{"formula": "RuAl", "sg": "Pm-3m", "case": "randomly placed V atoms on Al sites, 2.8 per 100 lattice sites, or 6% of the Al sites", "xc": "PBEsol", "root-mean-square displacement of the atoms from their lattice sites [Å]": 0.01, "largest principal strain against the perfect crystal at equal volume (in any cell, uncertain by up to 2 points) [%]": 0.2}
{"formula": "Mo", "sg": "Im-3m", "case": "randomly placed Sn atoms on Mo sites, 12.0 per 100 lattice sites", "xc": "PBEsol", "root-mean-square displacement of the atoms from their lattice sites [Å]": 0.08, "largest principal strain against the perfect crystal at equal volume (in any cell, uncertain by up to 2 points) [%]": 0.2}
{"formula": "NiSi2", "sg": "Fm-3m", "case": "randomly placed Co atoms on Ni sites, 12.1 per 100 lattice sites, or 36% of the Ni sites", "xc": "PBEsol", "root-mean-square displacement of the atoms from their lattice sites [Å]": 0.03, "largest principal strain against the perfect crystal at equal volume (in any cell, uncertain by up to 2 points) [%]": 0.3}
{"formula": "titanium silicide (TiSi2)", "sg": "Fddd", "case": "Hf randomly substituted for Ti, 6.2 defects per 100 lattice sites, i.e. 19% of the Ti sublattice", "xc": "PBEsol", "root-mean-square displacement of the atoms from their lattice sites [Å]": 0.04, "largest principal strain against the perfect crystal at equal volume (in any cell, uncertain by up to 2 points) [%]": 0.2}
{"formula": "Ta", "sg": "Im-3m", "case": "Sb randomly substituted for Ta, defect-to-lattice-site ratio 12.0:100", "xc": "PBEsol", "root-mean-square displacement of the atoms from their lattice sites [Å]": 0.11, "largest principal strain against the perfect crystal at equal volume (in any cell, uncertain by up to 2 points) [%]": 0.3}
{"formula": "Ir", "sg": "Fm-3m", "case": "Ti randomly substituted for Ir, defect-to-lattice-site ratio 5.8:100", "xc": "PBEsol", "root-mean-square displacement of the atoms from their lattice sites [Å]": 0.03, "largest principal strain against the perfect crystal at equal volume (in any cell, uncertain by up to 2 points) [%]": 0.1}
{"formula": "CuAl2 intermetallic", "sg": "I4/mcm", "case": "Ta randomly substituted for Al, 11.9 defects per 100 lattice sites, i.e. 18% of the Al sublattice", "xc": "PBEsol", "root-mean-square displacement of the atoms from their lattice sites [Å]": 0.20, "largest principal strain against the perfect crystal at equal volume (in any cell, uncertain by up to 2 points) [%]": 2.4}
{"formula": "tungsten carbide (WC)", "sg": "P-6m2", "case": "Ta randomly substituted for W, 2.9 defects per 100 lattice sites, i.e. 6% of the W sublattice", "xc": "PBEsol", "root-mean-square displacement of the atoms from their lattice sites [Å]": 0.01, "largest principal strain against the perfect crystal at equal volume (in any cell, uncertain by up to 2 points) [%]": 0.0}